With r2SCAN+rVV10 shifted to the HSE06 gap, we obtain for C12H16O6 [P-1] a long-wavelength limit of the optical refractive index n∞ of 1.57, an optical permittivity ε_opt of 2.47, a RI at 589 nm of 1.59, a birefringence Δn at long wavelengths of 0.106, a birefringence Δn at 589 nm of 0.111 and an Abbe coefficient of 65.
Calculations on CaLa5Se6 [C2/m] with r2SCAN+rVV10 yield a NN Ca–Se separation of 2.95 Å and a NN La–Se separation of 3.02 Å.